Cl–Cd pair (neutral atoms, isolated), energies in the center-of-mass system, classical scattering by the repulsive branch of the lowest state identified
functional: scalar-relativistic CCSD(T)
remark: not checked against measurements
momentum-transfer cross section (at 100 eV): 4.04 Å²
momentum-transfer cross section (at 300 eV): 2.45 Å²
momentum-transfer cross section (at 1000 eV): 1.31 Å²